First-principles data

- Mg4TeSe3 (space group P-43m): r2SCAN density 3.42 g/cc, decomposition energy (negative if stable) 21 meV atom⁻¹, E_coh per atom 3.44 eV per atom